Calculated properties

HSE06 (relaxed in HSE06) predicts that an O vacancy holding two H in amorphous In-Ga-Zn oxide (In:Ga:Zn = 2:3:1) (mean over sites) (remark: a learned potential made the glass; not checked against measurements) has a reaction energy of H$_{2}$ gas with the vacancy to fill it, per H atom, charge 0 empty and 0 filled, Fermi level at the conduction band edge (CBM), negative if favorable of 0.26 eV and a reaction energy of H$_{2}$ gas with the vacancy to fill it, per H atom, charge +2 empty and 0 filled, Fermi level at the conduction band edge (CBM), negative if favorable of 0.05 eV. r2SCAN gives an O vacancy holding one H in amorphous InGaZnO4 of low density (5.24 g/cm³) (mean over sites) (remark: a learned potential made the glass; not checked against measurements) a reaction energy of H$_{2}$ gas with the vacancy to fill it, per H atom, charge 0 empty and +1 filled, Fermi level at the conduction band edge (CBM), negative if favorable of -0.41 eV and a reaction energy of H$_{2}$ gas with the vacancy to fill it, per H atom, charge +2 empty and +1 filled, Fermi level at the conduction band edge (CBM), negative if favorable of -0.51 eV. HSE06 predicts that one H substituting for O in amorphous In$_{2}$O$_{3}$ (mean over 7 sampled sites with 3 In nearby) (remark: a learned potential made the glass; not checked against measurements) has a reaction energy of H$_{2}$ gas with the vacancy to fill it, per H atom, charge +2 empty and +1 filled, Fermi level at the conduction band edge (CBM), negative if favorable of 0.37 eV. r2SCAN gives an O vacancy holding one H in amorphous In-Ga-Zn oxide (In:Ga:Zn = 1:1:4) (mean over sites) (remark: a learned potential made the glass; not checked against measurements) a reaction energy of H$_{2}$ gas with the vacancy to fill it, per H atom, charge 0 empty and +1 filled, Fermi level at the conduction band edge (CBM), negative if favorable of -0.54 eV and a reaction energy of H$_{2}$ gas with the vacancy to fill it, per H atom, charge +2 empty and +1 filled, Fermi level at the conduction band edge (CBM), negative if favorable of -0.54 eV. HSE06 predicts that an H at an O vacancy site in amorphous In Ga oxide with In and Ga in the atomic ratio 1:1 (mean over the 3 sites having 2 In and 1 Ga as neighbours) (remark: a learned potential made the glass; not checked against measurements) has a reaction energy of H$_{2}$ gas with the vacancy to fill it, per H atom, charge +2 empty and +1 filled, Fermi level at the conduction band edge (CBM), negative if favorable of -0.30 eV. HSE06 predicts that an O vacancy holding one H in amorphous In-Ga-Zn oxide (In:Ga:Zn = 2:1:3) (mean over sites) (remark: a learned potential made the glass; not checked against measurements) has a reaction energy of H$_{2}$ gas with the vacancy to fill it, per H atom, charge 0 empty and +1 filled, Fermi level at the conduction band edge (CBM), negative if favorable of -0.49 eV and a reaction energy of H$_{2}$ gas with the vacancy to fill it, per H atom, charge +2 empty and +1 filled, Fermi level at the conduction band edge (CBM), negative if favorable of -0.41 eV. HSE06 predicts that an O vacancy holding one H in amorphous In-Zn oxide (In:Zn = 1:2) (mean over 4 sites with 1 In + 3 Zn around the site) (remark: a learned potential made the glass; not checked against measurements) has a reaction energy of H$_{2}$ gas with the vacancy to fill it, per H atom, charge 0 empty and +1 filled, Fermi level at the conduction band edge (CBM), negative if favorable of -0.56 eV and a reaction energy of H$_{2}$ gas with the vacancy to fill it, per H atom, charge +2 empty and +1 filled, Fermi level at the conduction band edge (CBM), negative if favorable of -0.29 eV. HSE06 predicts that H_O (one H on an O site) in amorphous In-Ga-Zn oxide with In:Ga:Zn = 4:2:3 (per-site values, averaged) (remark: a learned potential made the glass; not checked against measurements) has a reaction energy of H$_{2}$ gas with the vacancy to fill it, per H atom, charge 0 empty and +1 filled, Fermi level at the conduction band edge (CBM), negative if favorable of -0.42 eV and a reaction energy of H$_{2}$ gas with the vacancy to fill it, per H atom, charge +2 empty and +1 filled, Fermi level at the conduction band edge (CBM), negative if favorable of -0.44 eV. HSE06 gives an H at an O vacancy site in amorphous In Ga oxide with In and Ga in the atomic ratio 2:1 (per-site values, averaged) (remark: a learned potential made the glass; not checked against measurements) a reaction energy of H$_{2}$ gas with the vacancy to fill it, per H atom, charge 0 empty and +1 filled, Fermi level at the conduction band edge (CBM), negative if favorable of -0.65 eV and a reaction energy of H$_{2}$ gas with the vacancy to fill it, per H atom, charge +2 empty and +1 filled, Fermi level at the conduction band edge (CBM), negative if favorable of 0.07 eV. HSE06 gives H_O (one H on an O site) in amorphous In-Ga-Zn oxide with In:Ga:Zn = 1:2:1 (mean over the 7 sites having 1 In and 2 Ga as neighbours) (remark: a learned potential made the glass; not checked against measurements) a reaction energy of H$_{2}$ gas with the vacancy to fill it, per H atom, charge 0 empty and +1 filled, Fermi level at the conduction band edge (CBM), negative if favorable of -0.28 eV. r2SCAN gives H_O (one H on an O site) in amorphous In-Ga-Zn oxide with In:Ga:Zn = 1:3:6 (per-site values, averaged) (remark: a learned potential made the glass; not checked against measurements) a reaction energy of H$_{2}$ gas with the vacancy to fill it, per H atom, charge 0 empty and +1 filled, Fermi level at the conduction band edge (CBM), negative if favorable of -0.55 eV and a reaction energy of H$_{2}$ gas with the vacancy to fill it, per H atom, charge +2 empty and +1 filled, Fermi level at the conduction band edge (CBM), negative if favorable of -0.44 eV. HSE06 (relaxed in HSE06) gives H_O (one H on an O site) in amorphous In-Ga-Zn oxide with In:Ga:Zn = 2:1:2 (per-site values, averaged) (remark: a learned potential made the glass; not checked against measurements) a reaction energy of H$_{2}$ gas with the vacancy to fill it, per H atom, charge 0 empty and +1 filled, Fermi level at the conduction band edge (CBM), negative if favorable of -0.51 eV and a reaction energy of H$_{2}$ gas with the vacancy to fill it, per H atom, charge +2 empty and +1 filled, Fermi level at the conduction band edge (CBM), negative if favorable of -0.60 eV.